{"formula": "MgPb3SnTe5", "sg": "No. 160", "case": "R3m ordering, 7% unlike pairs", "xc": "MACE-MPA-0 (machine-learned potential)", "energy of formation [eV per atom]": -0.47}